isolated Li adatom on free-standing graphene containing a Stone-Wales defect, at the site where it adsorbs
functional: r2SCAN+rVV10
remark: the spin state depends on the k-mesh
μ_Li (Hirshfeld): 0.00 μB
total spin moment of the cell: 0 μB